Task: estimate the LAK + Boltzmann transport with a constant mean free path result for CsCl-type CdSr (r2SCAN-relaxed structure) (remark: the same calculation in r2SCAN missed its lab check).
Answer: apparent carrier conc. n<sub>Hall</sub> at 295 K (from magnitude of avg. R<sub>H</sub>) 8.13 ×10²² cm⁻³ and μ<sub>Hall</sub>/ℓ (T = 295 K, MFP ℓ in nm) 0.563 cm²/(V s)

Q: What does r²SCAN with spin–orbit coupling + Boltzmann transport with a constant mean free path give for Al<sub>5</sub>Mo in R-3c (r2SCAN-relaxed structure) (remark: the same calculation in r2SCAN missed its lab check)?
A: The apparent carrier conc. n<sub>Hall</sub> at 295 K (from magnitude of avg. R<sub>H</sub>) is 1.67 ×10²² cm⁻³ and the μ<sub>Hall</sub>/ℓ (T = 295 K, MFP ℓ in nm) is 1.75 cm²/(V s).

Task: estimate the r²SCAN + Boltzmann transport with a constant mean free path result for I<sub>2</sub>La<sub>2</sub>P in P-3m1 (r2SCAN-relaxed structure) (remark: this method missed its lab check; without dispersion, so weakly bound layers or chains may lie too far apart; so anisotropic that a polycrystal's value can lie far from the mean; numerically unsure, as it hardly conducts in one direction).
Answer: apparent carrier conc. n<sub>Hall</sub> at 295 K (from magnitude of avg. R<sub>H</sub>) 0.892 ×10²² cm⁻³

Q: What does HSE06 + Boltzmann transport with a constant mean free path give for hcp magnesium metal in P6<sub>3</sub>/mmc (r2SCAN-relaxed structure) (remark: the same calculation in r2SCAN missed its lab check)?
A: The apparent carrier conc. n<sub>Hall</sub> at 295 K (from magnitude of avg. R<sub>H</sub>) is 49.4 ×10²² cm⁻³ and the μ<sub>Hall</sub>/ℓ (T = 295 K, MFP ℓ in nm) is 0.124 cm²/(V s).

Task: estimate the HSE06 + Boltzmann transport with a constant mean free path result for Nb3Be2 in P4/mbm (r2SCAN structure) (remark: the same calculation in r2SCAN missed its lab check).
Answer: apparent carrier conc. n<sub>Hall</sub> at 295 K (from magnitude of avg. R<sub>H</sub>) 2.94 ×10²² cm⁻³ and μ<sub>Hall</sub>/ℓ (T = 295 K, MFP ℓ in nm) 2.15 cm²/(V s)

Task: estimate the LAK + Boltzmann transport with a constant mean free path result for Ni2VAl in Fm-3m (r2SCAN structure) (remark: the same calculation in r2SCAN missed its lab check; the lattice has imaginary phonons at 295 K in one or more functionals).
Answer: apparent carrier conc. n<sub>Hall</sub> at 295 K (from magnitude of avg. R<sub>H</sub>) 2.43 ×10²² cm⁻³ and μ<sub>Hall</sub>/ℓ (T = 295 K, MFP ℓ in nm) 2.30 cm²/(V s)

Task: estimate the r²SCAN with spin–orbit coupling + Boltzmann transport with a constant mean free path result for B<sub>6</sub>Ni<sub>12</sub>Sr in R-3m (r2SCAN-relaxed structure) (remark: the same calculation in r2SCAN missed its lab check).
Answer: apparent carrier conc. n<sub>Hall</sub> at 295 K (from magnitude of avg. R<sub>H</sub>) 6.68 ×10²² cm⁻³ and μ<sub>Hall</sub>/ℓ (T = 295 K, MFP ℓ in nm) 0.646 cm²/(V s)

Q: What does LAK + Boltzmann transport with a constant mean free path give for Ag<sub>2</sub>Al<sub>7</sub>Ca<sub>3</sub> in R-3m (r2SCAN-relaxed structure) (remark: the same calculation in r2SCAN missed its lab check; the mean Hall coefficient's sign depends on the scattering that is assumed)?
A: The apparent carrier conc. n<sub>Hall</sub> at 295 K (from magnitude of avg. R<sub>H</sub>) is 9.71 ×10²² cm⁻³ and the μ<sub>Hall</sub>/ℓ (T = 295 K, MFP ℓ in nm) is 0.398 cm²/(V s).

Q: What does LAK + Boltzmann transport with a constant mean free path give for Ga<sub>3</sub>Pd<sub>7</sub> in C2/m (r2SCAN-optimized geometry with lattice parameters b < c < a) (remark: the same calculation in r2SCAN missed its lab check; so anisotropic that a polycrystal's value can lie far from the mean)?
A: The apparent carrier conc. n<sub>Hall</sub> at 295 K (from magnitude of avg. R<sub>H</sub>) is 15.3 ×10²² cm⁻³ and the μ<sub>Hall</sub>/ℓ (T = 295 K, MFP ℓ in nm) is 0.221 cm²/(V s).

Task: estimate the LAK + Boltzmann transport with a constant mean free path result for Pt<sub>2</sub>Ta in Cmcm (crystal structure from r²SCAN, lattice constants ordered c < b < a) (remark: the same calculation in r2SCAN missed its lab check).
Answer: apparent carrier conc. n<sub>Hall</sub> at 295 K (from magnitude of avg. R<sub>H</sub>) 5.08 ×10²² cm⁻³ and μ<sub>Hall</sub>/ℓ (T = 295 K, MFP ℓ in nm) 0.763 cm²/(V s)

Q: What does LAK + Boltzmann transport with a constant mean free path give for LiNi<sub>2</sub>P<sub>2</sub> in I4/mmm (r2SCAN-relaxed structure) (remark: the same calculation in r2SCAN missed its lab check)?
A: The apparent carrier conc. n<sub>Hall</sub> at 295 K (from magnitude of avg. R<sub>H</sub>) is 4.98 ×10²² cm⁻³ and the μ<sub>Hall</sub>/ℓ (T = 295 K, MFP ℓ in nm) is 1.10 cm²/(V s).

Q: What does LAK + Boltzmann transport with a constant mean free path give for BaPdSn<sub>3</sub> in I4mm (r2SCAN-relaxed structure) (remark: the same calculation in r2SCAN missed its lab check)?
A: The apparent carrier conc. n<sub>Hall</sub> at 295 K (from magnitude of avg. R<sub>H</sub>) is 3.79 ×10²² cm⁻³ and the μ<sub>Hall</sub>/ℓ (T = 295 K, MFP ℓ in nm) is 0.833 cm²/(V s).

Q: What does r²SCAN with spin–orbit coupling + Boltzmann transport with a constant mean free path give for AuCdSr in Pnma (at the r2SCAN equilibrium geometry, lattice constants ordered b < a < c) (remark: the same calculation in r2SCAN missed its lab check)?
A: The apparent carrier conc. n<sub>Hall</sub> at 295 K (from magnitude of avg. R<sub>H</sub>) is 4.00 ×10²² cm⁻³ and the μ<sub>Hall</sub>/ℓ (T = 295 K, MFP ℓ in nm) is 0.760 cm²/(V s).

Task: estimate the LAK + Boltzmann transport with a constant mean free path result for PdTa in P4/nmm (r2SCAN-relaxed structure) (remark: the same calculation in r2SCAN missed its lab check; so anisotropic that a polycrystal's value can lie far from the mean).
Answer: apparent carrier conc. n<sub>Hall</sub> at 295 K (from magnitude of avg. R<sub>H</sub>) 7.07 ×10²² cm⁻³ and μ<sub>Hall</sub>/ℓ (T = 295 K, MFP ℓ in nm) 0.685 cm²/(V s)

Task: estimate the HSE06 + Boltzmann transport with a constant mean free path result for HfNi<sub>4</sub>P<sub>2</sub> in P4<sub>2</sub>/mnm (r2SCAN-relaxed structure) (remark: the same calculation in r2SCAN missed its lab check).
Answer: apparent carrier conc. n<sub>Hall</sub> at 295 K (from magnitude of avg. R<sub>H</sub>) 5.04 ×10²² cm⁻³ and μ<sub>Hall</sub>/ℓ (T = 295 K, MFP ℓ in nm) 1.06 cm²/(V s)

Task: estimate the PBEsol + Boltzmann transport with a constant mean free path result for CaRh2B2 in Fddd (r2SCAN structure, axes a < b < c) (remark: the same calculation in r2SCAN missed its lab check).
Answer: apparent carrier conc. n<sub>Hall</sub> at 295 K (from magnitude of avg. R<sub>H</sub>) 0.904 ×10²² cm⁻³ and μ<sub>Hall</sub>/ℓ (T = 295 K, MFP ℓ in nm) 1.77 cm²/(V s)

Q: What does HSE06 + Boltzmann transport with a constant mean free path give for LaMgRh in Pnma (at the r2SCAN equilibrium geometry, lattice constants ordered b < a < c) (remark: the same calculation in r2SCAN missed its lab check; so anisotropic that a polycrystal's value can lie far from the mean)?
A: The apparent carrier conc. n<sub>Hall</sub> at 295 K (from magnitude of avg. R<sub>H</sub>) is 1.30 ×10²² cm⁻³ and the μ<sub>Hall</sub>/ℓ (T = 295 K, MFP ℓ in nm) is 1.77 cm²/(V s).

Q: What does HSE06 + Boltzmann transport with a constant mean free path give for cubic Laves phase Au<sub>2</sub>Pb (r2SCAN-relaxed structure) (remark: the same calculation in r2SCAN missed its lab check)?
A: The apparent carrier conc. n<sub>Hall</sub> at 295 K (from magnitude of avg. R<sub>H</sub>) is 0.462 ×10²² cm⁻³ and the μ<sub>Hall</sub>/ℓ (T = 295 K, MFP ℓ in nm) is 4.78 cm²/(V s).

Q: What does PBEsol + Boltzmann transport with a constant mean free path give for Ga<sub>13</sub>Nb<sub>5</sub> in Cmmm (r2SCAN-relaxed structure, c < a < b) (remark: the same calculation in r2SCAN missed its lab check; so anisotropic that a polycrystal's value can lie far from the mean)?
A: The apparent carrier conc. n<sub>Hall</sub> at 295 K (from magnitude of avg. R<sub>H</sub>) is 0.865 ×10²² cm⁻³ and the μ<sub>Hall</sub>/ℓ (T = 295 K, MFP ℓ in nm) is 2.59 cm²/(V s).

Q: What does LAK + Boltzmann transport with a constant mean free path give for CaBe2Ge2-type Ir<sub>2</sub>Si<sub>2</sub>Y (r2SCAN-relaxed structure) (remark: the same calculation in r2SCAN missed its lab check; so anisotropic that a polycrystal's value can lie far from the mean)?
A: The apparent carrier conc. n<sub>Hall</sub> at 295 K (from magnitude of avg. R<sub>H</sub>) is 2.25 ×10²² cm⁻³ and the μ<sub>Hall</sub>/ℓ (T = 295 K, MFP ℓ in nm) is 1.76 cm²/(V s).

Q: What does r²SCAN with spin–orbit coupling + Boltzmann transport with a constant mean free path give for KRh2As2 in I4/mmm (r2SCAN structure) (remark: the same calculation in r2SCAN missed its lab check; so anisotropic that a polycrystal's value can lie far from the mean)?
A: The apparent carrier conc. n<sub>Hall</sub> at 295 K (from magnitude of avg. R<sub>H</sub>) is 0.863 ×10²² cm⁻³ and the μ<sub>Hall</sub>/ℓ (T = 295 K, MFP ℓ in nm) is 2.89 cm²/(V s).

Q: What does HSE06 + Boltzmann transport with a constant mean free path give for ZrAu4 in Pnma (r2SCAN structure, axes b < a < c) (remark: the same calculation in r2SCAN missed its lab check)?
A: The apparent carrier conc. n<sub>Hall</sub> at 295 K (from magnitude of avg. R<sub>H</sub>) is 4.23 ×10²² cm⁻³ and the μ<sub>Hall</sub>/ℓ (T = 295 K, MFP ℓ in nm) is 0.693 cm²/(V s).

Q: What does r²SCAN + Boltzmann transport with a constant mean free path give for CaHgPb in P63/mmc (r2SCAN structure) (remark: this method missed its lab check)?
A: The apparent carrier conc. n<sub>Hall</sub> at 295 K (from magnitude of avg. R<sub>H</sub>) is 1.67 ×10²² cm⁻³ and the μ<sub>Hall</sub>/ℓ (T = 295 K, MFP ℓ in nm) is 1.70 cm²/(V s).

Task: estimate the r²SCAN + Boltzmann transport with a constant mean free path result for LiPtIn2 in Fm-3m (r2SCAN structure) (remark: this method missed its lab check).
Answer: apparent carrier conc. n<sub>Hall</sub> at 295 K (from magnitude of avg. R<sub>H</sub>) 2.58 ×10²² cm⁻³ and μ<sub>Hall</sub>/ℓ (T = 295 K, MFP ℓ in nm) 2.04 cm²/(V s)